DFT results

| Formula | Symmetry | Theory | Result |
|---|---|---|---|
| MgGaO(BO3) | Pnma | DFT-r2SCAN | electron effective mass along the b axis 0.36 m_0; electron effective mass along the c axis 0.47 m_0; me* along a 0.50 m_0 |
| PbCd2F6 | C2/m | DFT-r2SCAN | electron effective mass along a direction 4° from [100] 0.68 m_0; electron effective mass along the b axis 0.81 m_0; electron effective mass at 4° from the normal to the ab plane 0.85 m_0 |
| KCaVBr6 | C2/c | r²SCAN+U+rVV10 | electron effective mass along a direction 2° from [100] 5.8 m_0; electron effective mass along the b axis 12 m_0 |
| RbSrZnF6 | Imma | DFT-r2SCAN | electron effective mass along the c axis 7.4 m_0; electron effective mass along the b axis 26 m_0 |
| Tl2NpO4 | I4/mmm | DFT-r2SCAN | in-plane electron effective mass m*ab 1.4 m_0 |
| W2(HPO4)3(PO4) | P1 | r²SCAN+U | me* along a 0.98 m_0 |
| Cs2CaCdBr6 | P-3m1 | r²SCAN+rVV10 | in-plane electron effective mass m*ab 0.41 m_0; electron effective mass along the c axis 0.87 m_0 |
| Sr8Ge3N4 | Cc | r²SCAN+rVV10 | me* at 2° from the (100) plane normal 0.15 m_0; electron effective mass along the b axis 0.19 m_0; electron effective mass at 2° from the c axis 0.21 m_0 |
| RbYPo2 | R-3m | r²SCAN+rVV10 | in-plane electron effective mass m*ab 0.43 m_0; electron effective mass along the c axis 0.77 m_0 |
| Ca2MgWO6 | C2/m | DFT-r2SCAN | electron effective mass along the b axis 0.91 m_0; electron effective mass along the c axis 1.7 m_0; electron effective mass perpendicular to the bc plane 44 m_0 |
| C6H5AgN2S | P212121 | r²SCAN+rVV10 | electron effective mass along the c axis 6.1 m_0; me* along a 7.0 m_0 |
| Sr2Ge3O8 | P21/c | DFT-r2SCAN | electron effective mass along the b axis 0.45 m_0; electron effective mass at 15° from the c axis 0.46 m_0; me* at 15° from the (100) plane normal 0.50 m_0 |